First-principles data

r2SCAN+rVV10 predicts that LaRh(010) on a cubic LaAlO3(110) substrate has a shortest distance across of 2.38 Å and an interface dipole of -0.56 eV. r2SCAN+rVV10 predicts that MoC(10-10) on a ZnIn2Te4(100) substrate has a shortest distance across of 2.17 Å and an interface dipole of 0.69 eV. r2SCAN+rVV10 predicts that Nb4AlC3(0001) on a WS2(0001) substrate has a shortest distance across of 2.54 Å and an interface dipole of 0.04 eV. r2SCAN+rVV10 gives Nb2C(100) on a MgAl2C2(10-11) substrate a shortest distance across of 1.98 Å and an interface dipole of 0.32 eV. r2SCAN+rVV10 predicts that WN(10-12) on an AgInS2(110) substrate has a shortest distance across of 2.29 Å and an interface dipole of -0.07 eV. r2SCAN+rVV10 gives CuSe2(010) on a BaSe(100) substrate a shortest distance across of 3.08 Å and an interface dipole of 0.88 eV. r2SCAN+rVV10 predicts that Ti(10-10) on an InSb(110) substrate has a shortest distance across of 2.76 Å and an interface dipole of -0.38 eV. r2SCAN+rVV10 predicts that Im-3m V(100) on Fd-3m ZnGa2O4(100) has a shortest distance across of 1.91 Å and an interface dipole of -1.37 eV.